Q: What does r2SCAN give for Al2Ga2Y (space group I4/mmm)?
A: The worst-axis resistivity scaling figure of merit ρ_0 × λ is 14.0 ×10⁻¹⁶ Ω m².